Computed values

B3LYP-D4/C-PCM with 12 explicit outer waters gives [WOF5]²⁻(aq) (octahedral structure, 2S + 1 = 2) a d_avg(W–F) of 2.001 angstrom, a mean W–O(oxido) bond length of 1.729 angstrom, a number of solute–outer water hydrogen bonds with the solute as donor of 0.00 and a number of hydrogen bonds donated to the solute by outer-shell water molecules of 7.